{"formula": "bare Ru(0001) surface", "case": "surface Ru atom (bonded to H and 9 Ru; level with the adsorbate-free surface's top heavy atom; one of 4 alike) beside reacted SiH3(NMe2) (split into C2H6NSi (on Ru) and 3 × H (on Ru)), surface coverage 0.99 nm⁻²", "xc": "r2SCAN on r2SCAN+rVV10 geometries", "remark": "other products may be lower", "Bader charge of Ru (ground state) [e]": 0.01, "Bader charge of Ru (with the core hole, counting its charge) [e]": -0.27}